Computed values

We ran r²SCAN on interstitial B at the metastable form of the coincidence interface of C54 TiSi2(001) with N-terminated TiN(111) (most stable interstitial site, one solute atom per 1.38 nm², matched at 7:19 surface cells, rotated by 4.2°, TiN strained by -3.1% and -3.6%, with a the shortest axis and c the longest) (remark: not checked against measurements; an idealized interface, with no sites tried inside the TiN; the clean interface may be only metastable) and found that its segregation energy from an interstitial site in bulk TiSi2 (negative if bound) is -1.12 eV.